Simulation summary

Ni substituting for Au (next to 6 Au and 6 Pd) in Pd2Au7 [P-31m] (1 in 21) was studied in r2SCAN, where its density of states within about 0.4 eV of the Fermi level equals 0.465 states/eV per atom.
Ge₅NbSi₃Ti₃ [P2] was studied in optB86b-vdW, where its density of states within about 0.4 eV of the Fermi level equals 0.324 states/eV per atom.
Pt4LiCu11 [Pmmm] (middle pair) was studied in r2SCAN+D3(BJ)-ATM, where its density of states within about 0.4 eV of the Fermi level equals 0.416 states/eV per atom and its interaction energy of the pair (negative for attraction) equals 0.086 eV.
A substitutional P impurity at the N site (P_N) in CIn₂NV₄ [P3̄m1] (1 in 4) was studied in PBEsol, where its density of states within about 0.4 eV of the Fermi level equals 0.758 states/eV per atom.